Simulation summary

| crystal | case | theory | remark | result |
|---|---|---|---|---|
| aqueous-phase hydrolysis of the Si-O linkage by H₃O⁺ in the SiF₃-OSiH₃ cluster representing SiO₂ | 6 extra explicit H2O, [etchant] = 1 M, associative pathway | PBE0-D3(BJ)/SMD//B3LYP-D4 | this method missed its lab check; in ωB97M-V/SMD it lies below a neighboring minimum, so is no barrier from that side; probably too high, as the hydronium must stay beside the bond | ΔG(separated reactants → TS2) at 25 °C (H transfer) 25.0 kJ/mol |
| cleavage by HF with H₃PO₄ of the Si–N bond of Si(OSiH₃)(NH₂)₂–NHSiH₃, a silicon oxynitride cluster, in aqueous medium | associative route in 1 M pre-associated etchant with 3 extra explicit solvent waters | ωB97M-V/SMD//B3LYP-D4 | this method missed its lab check; in ωB97M-V/SMD it lies below a neighboring minimum, so is no barrier from that side | ΔG(separated reactants → TS2) at 25 °C (H transfer) -47.0 kJ/mol |
| aqueous-phase hydrolysis of the Ge-Se linkage by H₃O⁺ in the GeH₂(OH)-SeGeH₃ cluster representing GeSe | 3 extra explicit H2O, [etchant] = 1 M, associative pathway | PBE0-D3(BJ)/SMD//B3LYP-D4 | this method missed its lab check; the vibrations don't confirm a saddle; probably too high, as the hydronium must stay beside the bond | Gibbs energy of the Ge–O bond-forming transition state (TS2) at 25 °C measured from the reactants at infinite separation 101.2 kJ/mol |
| aqueous reaction of H₃PO₄ with Si(OH)₃–NHSi(OH)₃ (a molecular model of silicon nitride) to cleave the Si–N linkage | 3 extra explicit H2O, [etchant] = 1 M, associative pathway | ωB97M-V/SMD//B3LYP-D4 | this method missed its lab check; in ωB97M-V/SMD it lies below a neighboring minimum, so is no barrier from that side | ΔG(separated reactants → TS2) at 25 °C (H transfer) 16.5 kJ/mol |
| OH⁻ attack on a SiF₃-NHCH₃ cluster representing SiCN with Si–N bond rupture in aqueous medium | 3 extra explicit H2O, [etchant] = 1 M, associative pathway | ωB97M-V/C-PCM//B3LYP-D4 | this method missed its lab check; in ωB97M-V/SMD it lies below a neighboring minimum, so is no barrier from that side | TS2 free energy vs. free reactants (2 H transfers, 25 °C) 7.0 kJ/mol |
| water-phase oxidation of Si-H in SiH(NH₂)₂-H, a model cluster for hydrogen-rich nitride or for polysilazane, by H₂O₂ | stepwise oxidation mechanism, 3 additional explicit waters, etchant concentration 1 mol/L | PBE0-D3(BJ)/SMD//B3LYP-D4 | this method missed its lab check; in ωB97M-V/SMD it lies below a neighboring minimum, so is no barrier from that side | TS2 free energy vs. free reactants (2 H transfers, 25 °C) 35.5 kJ/mol |
| solution-phase Si–Br scission by HF (halogen-etched silicon model cluster Si(SiH₃)₃–Br, water as solvent) | 4 extra explicit H2O, [etchant] = 1 M, associative pathway | PBE0-D3(BJ)/SMD//B3LYP-D4 | this method missed its lab check; no saddle was found, so a constrained structure stands in for it | Gibbs free energy of TS2 (Si–Br bond cleavage) relative to the separated reactants at 25 °C 4.5 kJ/mol |
| aqueous cleavage of the Si-N bond of Si(OSiH3)3-NHSiH3 (a cluster model of silicon oxynitride) by HO2⁻ (keeping its O-O bond) | 3 extra explicit H2O, [etchant] = 1 M, associative pathway | r²SCAN-D4/SMD//B3LYP-D4 | this method missed its lab check; in ωB97M-V/SMD it lies below a neighboring minimum, so is no barrier from that side | ΔG(separated reactants → TS2) at 25 °C (H transfer) 17.0 kJ/mol; TS3 free energy vs. free reactants (Si-N bond rupture, 25 °C) 25.0 kJ/mol |
| the aqueous cleavage of the In-O bond of [In(OH)3-OSi(OH)3]⁻ (a cluster model of a silicate of In) by H3PO4 | 3 further explicit waters, etchant at 1 mol/L, a path on which the metal first binds the new group | ωB97M-V/C-PCM//B3LYP-D4 | this method missed its lab check; in ωB97M-V/SMD it lies below a neighboring minimum, so is no barrier from that side; includes the metal's uptake of water; the metal may hold too few waters; forms with a further bridge, which can be much lower, were left out | ΔG(separated reactants → TS2) at 25 °C (H transfer) -74.1 kJ/mol |
| HF₂⁻ attack on Si(SiH₃)₃–Cl (molecular model of silicon after a halogen etch) in water with rupture of the Si–Cl bond | 1 explicit waters beyond the reactants, c(etchant) = 1 mol/L, associative | ωB97M-V/SMD//B3LYP-D4 | this method missed its lab check; no saddle was found, so a constrained structure stands in for it; with so few waters the separated reactants lie too high, so the etchant seems too reactive | Gibbs free energy of TS2 (Si–Cl bond cleavage) relative to the separated reactants at 25 °C -13.1 kJ/mol |
| Si-N cleavage by aqueous HF/H₃PO₄ in a Si(CH₃)₂(NH₂)-NHSiH₃ cluster representing SiCN | associative route in 1 M pre-associated etchant with 3 extra explicit solvent waters | PBE0-D3(BJ)/SMD//B3LYP-D4 | this method missed its lab check; in ωB97M-V/SMD it lies below a neighboring minimum, so is no barrier from that side | ΔG(separated reactants → TS2) at 25 °C (H transfer) -25.1 kJ/mol |
| aqueous hydrolysis of the Si-O bond of Si(OH)₃-OSi(NH₂)₃ (SiON cluster model) assisted by H₃PO₄ | 3 extra explicit H2O, [etchant] = 1 M, associative pathway | r²SCAN-D4/SMD//B3LYP-D4 | this method missed its lab check; in ωB97M-V/SMD it lies below a neighboring minimum, so is no barrier from that side | TS2 free energy vs. free reactants (2 H transfers, 25 °C) 49.8 kJ/mol; TS3 free energy vs. free reactants (Si-O bond rupture, 25 °C) 52.1 kJ/mol |
| water-only wet step that hydrolyses the Si-O bond of Si(CH₂Cl)(CH₃)₂-OSiH₃ (silylated oxide or low-k film cluster model) | associative mechanism, in pure water, 3 extra water molecules treated explicitly | ωB97M-V/SMD//B3LYP-D4 | this method missed its lab check; in ωB97M-V/SMD it lies below a neighboring minimum, so is no barrier from that side | ΔG(separated reactants → TS2) at 25 °C (H transfer) 122.5 kJ/mol |
| water-induced In–As bond scission in aqueous In(OH)₂(H₂O)-AsH₂ (a molecular model of InAs) | neat H₂O, hydrolytic route, 4 added explicit H₂O | PBE0-D3(BJ)/SMD//B3LYP-D4 | this method missed its lab check; in ωB97M-V/SMD it lies below a neighboring minimum, so is no barrier from that side; includes the metal's uptake of water; the metal may hold too few waters | Gibbs free energy of TS2 (In–As bond cleavage) relative to the separated reactants at 25 °C 49.9 kJ/mol |
| NH₂O⁻ attack on a Si(GeH₃)₂(OH)-GeH₃ cluster representing SiGe with Si–Ge bond rupture in aqueous medium | 3 extra explicit H2O, [etchant] = 1 M, associative pathway | r²SCAN-D4/SMD//B3LYP-D4 | this method missed its lab check; the vibrations don't confirm a saddle | Gibbs free energy of TS2 (Si–Ge bond cleavage) relative to the separated reactants at 25 °C 3.6 kJ/mol |
| OH⁻ attack on a SiF₃-OSi(OH)₃ cluster representing SiO₂ with Si–O bond rupture in aqueous medium | 2 extra explicit H2O, [etchant] = 1 M, associative pathway | LC-ωPBE-D3(BJ)/SMD//B3LYP-D4 | this method missed its lab check; in ωB97M-V/SMD it lies below a neighboring minimum, so is no barrier from that side | Gibbs energy of the Si–O bond-forming transition state (TS2) at 25 °C measured from the reactants at infinite separation -60.4 kJ/mol |